Calculated properties

InGa₆As₆Sb [#8], Sn on the Ga site (site 5 of 6), 1/18 substitution | SevenNet-l3i5 (machine-learned potential) | ΔE_sub: 0.66 eV
MgCo₂P₂ [#69] | MACE-MPA-0 (machine-learned potential) | second-order elastic constant C44: 39.39 GPa | VRH Poisson's ratio: 0.332 | longitudinal wave velocity of the polycrystalline aggregate: 6.192 km/s | transverse elastic wave velocity in the polycrystal: 3.108 km/s | θ_D from the mean sound velocity: 445.1 K
Ti₅Ge(0 1 0) surface [#65], 12.7 Å thick | PBEsol | WF: 4.62 eV
CsYCdBr6 [P312] | SOGGA (remark: doubtful) | harmonic mean of the directional hole effective masses: 4.603 m0
Ra₂YOsO₆ [#225], K on the Ra site, 1/8 substitution | PBEsol (remark: not the ground state) | ΔE_sub: 2.26 eV
In₂AlAs₂Sb(0 1 0) surface [#8], 10.8 Å thick | LDA (remark: doubtful: it includes the strain energy of another functional's geometry) | surface energy per unit area: 0.62 J m-2
MgYRh(0 1 0) surface [#62], 8.1 Å thick | LDA (remark: doubtful: it includes the strain energy of another functional's geometry) | surface energy per unit area: 1.36 J m-2
B2 PdAl [Pm-3m] | AM05 | density of states within about 0.4 eV of the Fermi energy: 0.323 states/eV per atom
ZnVO₃(0 0 1) surface [#2], 5.0 Å thick | r2SCAN | surface energy per unit area: 0.54 J m-2
Ru₂Al₃ [#139], As on the Ru site, 1/10 substitution | r2SCAN | ΔE_sub: 3.05 eV
titanium trisulfide (TiS₃) [#63], freestanding sheet, 1L | rVV10 | ΔH_f: -1.08 eV atom⁻¹
HP2-silicon disulfide, Ge on the S site (site 3 of 6), 1/24 substitution | HSE06 | a: 7.586 Å | cell parameter along the b axis: 7.508 Å | cell parameter along the c axis: 15.05 Å | ⟨d_NN⟩ (dopant site, 2-fold coordination): 2.495 Å | lattice volume change on a per-atom basis: 0.097 %
VRh3 [P63/mmc], (0001) surface, 6.4 Å film | LDA | density of states within about 0.2 eV of the Fermi energy: 1.240 states/eV per atom
LaPdBi₂ [#12], Sn on the Bi site (4-fold site), 1/16 substitution | r2SCAN | density of states within about 0.4 eV of the Fermi energy: 0.519 states/eV per atom
FeCo₄Ni₄(0 0 1) surface [#139], 3.5 Å thick | PBEsol (remark: doubtful) | density of states within about 0.2 eV of the Fermi energy: 1.543 states/eV per atom | spin polarisation near the Fermi level: -72.29 %
CaFePN [#129], Cd on the Ca site, 1/8 substitution | EV93 | density of states within about 0.4 eV of the Fermi energy: 0.369 states/eV per atom
La2IrAu3Ga4 [C222] | PBEsol | density of states within about 0.4 eV of the Fermi energy: 0.571 states/eV per atom
Pt₁₂GaPbAl₂ [#139] | MACE-MPA-0 (machine-learned potential) | ΔH_f: -0.47 eV atom⁻¹
La₂Ga₂Sn [#127], neutral vacant Ga site, 30-atom supercell, referenced to the pure elements | r2SCAN+SOC (remark: doubtful: it includes the strain energy of another functional's geometry) | formation energy E_f: 1.22 eV
MgZn2O3 [Cc], (010) surface, 4.8 Å film | HSE06 | valence band maximum below the vacuum level: 6.39 eV
HfTi₂Al₄(1 0 1) surface [#139], 12.4 Å thick | HISS | calculated band gap: 0.00 eV
β′-molybdenum(VI) oxide, Zr on the Mo site (site 2 of 2), 1/8 substitution | r2SCAN+rVV10 (remark: doubtful: it includes the strain energy of another functional's geometry) | ΔE_sub: -0.02 eV
CdZnSe2 [Pmn21], (100) surface, 6.2 Å film | r2SCAN | electron affinity: 3.74 eV
CrVO4-type indium(III) phosphate, Ge on the In site, 1/6 substitution | r2SCAN-L (remark: doubtful: it includes the strain energy of another functional's geometry) | ΔE_sub: 2.82 eV